Zr4AsSe3S2 (C2/m)
functional: HSE12s
remark: doubtful: it includes the strain energy of another functional's geometry
Zr4AsSe5–Zr4AsS5 mixing energy (C2/m endmembers as reference): -3.346 meV/atom